DFT results

formula	case	method	remark	result
cluster of 2 antimony atoms on adsorbate-free CoSi₂(111) whose surface is a Si-Co-Si trilayer	lowest form found, unreacted with the surface	r2SCAN+rVV10	this method missed its lab check	energy gain per atom on clustering of isolated adatoms (positive if clustering is favorable) -0.27 eV; E_(N−1) + E1 − EN (adsorbed clusters and isolated adatom) -0.54 eV; binding energy per atom relative to free atoms (positive = bound) 3.74 eV
In_3 on Si(111) terminated with 1 ML CH₃, counted as one CH₃ per top Si atom	lowest form found, unreacted with the surface	DFT (PBEsol)	the same calculation in r2SCAN+rVV10 missed its lab check	energy gain per atom on clustering of isolated adatoms (positive if clustering is favorable) 0.95 eV; E_(N−1) + E1 − EN (adsorbed clusters and isolated adatom) 1.53 eV; binding energy per atom relative to free atoms (positive = bound) 1.17 eV
a 5-atom Re cluster on bare ZrN(100)	lowest form found, unreacted with the surface	RPBE	the same calculation in r2SCAN+rVV10 missed its lab check; the program warned about an electronic state	energy gain per atom on clustering of isolated adatoms (positive if clustering is favorable) 1.72 eV; E_(N−1) + E1 − EN (adsorbed clusters and isolated adatom) 2.78 eV; energy per atom relative to the bulk metal 1.91 eV; binding energy per atom relative to free atoms (positive = bound) 5.13 eV; energy to split into supported clusters of 3 and 2 atoms 4.00 eV
InP(110)-supported In_2 cluster (bare support)	lowest form found, unreacted with the surface	r2SCAN+rVV10	this method missed its lab check; the flat form isn't level	energy gain per atom on clustering of isolated adatoms (positive if clustering is favorable) 0.11 eV; E_(N−1) + E1 − EN (adsorbed clusters and isolated adatom) 0.22 eV; binding energy per atom relative to free atoms (positive = bound) 2.23 eV
TiC(100)-supported Al_6 cluster (bare support)	lowest form found, unreacted with the surface	DFT (PBEsol)	the same calculation in r2SCAN+rVV10 missed its lab check; a much lower form may have been missed	energy gain per atom on clustering of isolated adatoms (positive if clustering is favorable) 1.00 eV; energy per atom relative to the bulk metal -0.10 eV; binding energy per atom relative to free atoms (positive = bound) 3.91 eV; energy to split into supported clusters of 4 and 2 atoms 1.95 eV; energy to split into supported clusters of 3 and 3 atoms 2.97 eV
adsorbed 4-atom Au cluster on hydroxylated monoclinic-phase HfO₂(-111) carrying 2.3 terminal and 2.3 bridging OH per nm²	lowest form found, unreacted with the surface	DFT (PBEsol)	the same calculation in r2SCAN+rVV10 missed its lab check	energy gain per atom on clustering of isolated adatoms (positive if clustering is favorable) 1.56 eV; E_(N−1) + E1 − EN (adsorbed clusters and isolated adatom) 2.70 eV; energy per atom relative to the bulk metal 1.15 eV; binding energy per atom relative to free atoms (positive = bound) 2.58 eV; energy to split into supported clusters of 2 and 2 atoms 0.76 eV
Rh_3 on clean C54 TiSi₂(001)	lowest form found, including any reaction with the surface	RPBE	the same calculation in r2SCAN+rVV10 missed its lab check; may include a change of the surface itself; it reacts with the surface, and a lower structure may well be missing; the thin slab distorts; the surface is metastable, as it has a lower form	energy gain per atom on clustering of isolated adatoms (positive if clustering is favorable) 0.30 eV; energy per atom relative to the bulk metal -1.75 eV; binding energy per atom relative to free atoms (positive = bound) 6.74 eV
a 6-atom Fe cluster on monolayer MoSe2	lowest form found, unreacted with the surface	DFT (PBEsol)	the same calculation in r2SCAN+rVV10 missed its lab check; rests on an intact structure that is metastable against reacting with the surface	energy gain per atom on clustering of isolated adatoms (positive if clustering is favorable) 1.20 eV; E_(N−1) + E1 − EN (adsorbed clusters and isolated adatom) 2.41 eV; energy per atom relative to the bulk metal 2.06 eV; binding energy per atom relative to free atoms (positive = bound) 3.60 eV; energy to split into supported clusters of 4 and 2 atoms 3.20 eV; energy to split into supported clusters of 3 and 3 atoms 3.65 eV